Formula  Symmetry  Case  Theory  Remark  Result
Al2GaIn3N6  P3m1, trigonal  neutral vacant nitrogen site (VN) (next to 1 Ga and 3 In), 36-atom cell  DFT (PBE)  -  mean outward relaxation of the nearest neighbours around the defect -0.061 angstrom; displacement d_max of the most displaced host atom 0.210 angstrom
B4Sb3P  P-43m  -  PBE+D3(BJ)  -  volume per atom 16 Å3/atom
antimony oxysulfide (Sb2OS2)  C2/m, monoclinic  ultrathin sheet, 2 layers  HSE06@PBE  -  ionization potential (IP) 5.8 eV
Ga3InSSe3  P3m1, trigonal  neutral vacant selenium site (VSe) (site 1 of 3), 32-atom cell, from the pure elements  MACE-MPA-0+D3(BJ) (machine-learned potential)  -  formation enthalpy 1.7 eV
Ge3Si2C  P3m1  -  DFT (PBEsol)  -  density of states within about 0.2 eV of the Fermi energy 0.084 states/eV per atom
Be5ZnO6  Cm  neutral Be vacancy (site 5 of 5), 36-atom cell  DFT-LDA  doubtful  total magnetization of the cell 2 μ_B
As4HgNaSc3  P-43m, cubic  -  vdW-DF-C09  doubtful: it includes the strain energy of another functional's geometry  E_form -0.5 eV/atom
Al2CS  R3m, rhombohedral  -  DFT-LDA  -  calculated band gap 0.8 eV